{"formula": "Rh3Al", "sg": "I4/mmm", "xc": "optPBE-vdW", "density of states within about 0.4 eV of the Fermi level [states/eV per atom]": 0.882}
{"formula": "Zr₂Ta₃C₅", "sg": "#139", "case": "neutral vacancy on the Ta sublattice (site 1 of 2), 50-atom supercell", "xc": "PBEsol", "density of states within about 0.4 eV of the Fermi level [states/eV per atom]": 0.248}
{"formula": "Ta₃W₂N₅", "sg": "#38", "case": "neutral vacancy on the N sublattice (site 1 of 5), 50-atom supercell", "xc": "r²SCAN+SOC", "density of states within about 0.4 eV of the Fermi level [states/eV per atom]": 0.283}
{"formula": "CoRhCu₂Al₄", "sg": "#35", "xc": "LAK", "density of states within about 0.4 eV of the Fermi level [states/eV per atom]": 0.132}
{"formula": "Nb₂Mo₂S₃Se₅", "sg": "#8", "case": "As atom occupying a Se lattice site (site 1 of 5), 1/15 substitution", "xc": "LDA", "density of states within about 0.4 eV of the Fermi level [states/eV per atom]": 0.488}
{"formula": "Cr3Si-type Mo₃Pt", "case": "Ir atom occupying a Pt lattice site, x_Ir = 12.5%", "xc": "SOGGA", "remark": "doubtful", "density of states within about 0.4 eV of the Fermi level [states/eV per atom]": 0.996}
{"formula": "TiSi₂", "sg": "#15", "case": "Ta atom occupying a Ti lattice site, 1/10 substitution", "xc": "r²SCAN", "density of states within about 0.4 eV of the Fermi level [states/eV per atom]": 0.284}
{"formula": "MoAl₅", "sg": "#182", "case": "Ti atom occupying an Al lattice site (site 3 of 3), 1/30 substitution", "xc": "HSE06", "density of states within about 0.4 eV of the Fermi level [states/eV per atom]": 0.178}
{"formula": "TiCu6GeSe8", "sg": "I-4m2", "case": "Te substituting for Se (next to 3 Cu and 1 Ti), 1 in 16", "xc": "HSE06", "density of states within about 0.4 eV of the Fermi level [states/eV per atom]": 0.459}
{"formula": "Zr3C2", "sg": "R-3m", "case": "neutral C vacancy, 35-atom cell", "xc": "HLE17", "density of states within about 0.4 eV of the Fermi level [states/eV per atom]": 0.673}
{"formula": "BaCuSn", "sg": "#187", "xc": "PBEsol", "density of states within about 0.4 eV of the Fermi level [states/eV per atom]": 0.747}
{"formula": "Sr₂AgGe₂", "sg": "#12", "xc": "WC", "density of states within about 0.4 eV of the Fermi level [states/eV per atom]": 0.386}